1. defect complex V_O + 2 F near the heterointerface of an amorphous Al2O3 film on amorphous InGaZn4O7, 0.2 Å into the a-Al2O3 from interface 1: r²SCAN (remark: one site in one model; a nearby site is lower; a lower state of another sort isn't counted; not checked against measurements) energy released on binding 2 free F atoms at constant charge +1 8.63 eV
2. defect complex V_O + 2 F near the heterointerface of an amorphous HfO2 film on amorphous In2O3, 6.5 Å into the a-In2O3 from interface 1: HISS (remark: one site in one model; not checked against measurements) energy released on binding 2 free F atoms at constant charge +1 8.40 eV, energy released on binding 2 free F atoms at constant charge 0 10.11 eV
3. O vacancy with added 2 F near the interface of amorphous SiO2 on amorphous InGaZnO4 (model 2), 1.2 Å into the a-InGaZnO4 from interface 1: HSE (remark: one site in one model; the defect moves or rebonds away from this site; a nearby site is lower; a lower structure may be missing; not checked against measurements) energy released on binding 2 free F atoms, for E_F = E_VBM of amorphous InGaZnO4 3.56 eV, energy required to remove 2 F as free atoms, with E_F at the mid-gap of amorphous InGaZnO4 6.18 eV, E_bind(2 F) referenced to free atoms, positive for binding, at E_F = E_C of a-InGaZnO4 8.80 eV
4. an O vacancy with added 2 F near the interface of amorphous HfO2 on amorphous InGa3Zn2O8, 6.3 Å into the amorphous InGa3Zn2O8 from interface 1: HSE (remark: one site in one model; a nearby site is lower; a lower state of another sort isn't counted; a lower structure may be missing; not checked against measurements) energy released on binding 2 free F atoms, for E_F = E_VBM of amorphous InGa3Zn2O8 4.43 eV, energy required to remove 2 F as free atoms, with E_F at the mid-gap of amorphous InGa3Zn2O8 7.29 eV